formula	symmetry	case	method	result
NaLiSb2F12	No. 166	(10-10) plane strained biaxially by +0.8%	DFT-PBE	lattice constant a 5.728 angstrom; c-axis length 29.20 angstrom; density 2.987 g cm⁻³; average nearest-neighbour interatomic distance 1.951 angstrom; distance from sodium to the closest atom in its first coordination shell 2.302 angstrom; longest Na bond length in the first coordination shell 2.309 angstrom
Hf2TiVN4	No. 99	-	DFT-r2SCAN	lattice constant a 3.097 angstrom; c-axis length 8.778 angstrom; density 10.10 g cm⁻³; average nearest-neighbour interatomic distance 2.078 angstrom; distance from titanium to the closest atom in its first coordination shell 1.982 angstrom; longest Ti bond length in the first coordination shell 2.349 angstrom
MnFeCO4	No. 62	-	PBE+U	lattice constant a 9.639 angstrom; unit-cell parameter b 3.541 angstrom; c-axis length 9.443 angstrom
HfZrSnS6	No. 156	(0001) plane strained biaxially by -2%	PBE+D3(BJ)	lattice constant a 3.560 angstrom; c-axis length 17.42 angstrom; density 5.044 g cm⁻³; average nearest-neighbour interatomic distance 2.541 angstrom; distance from zirconium to the closest atom in its first coordination shell 2.540 angstrom; longest Zr bond length in the first coordination shell 2.540 angstrom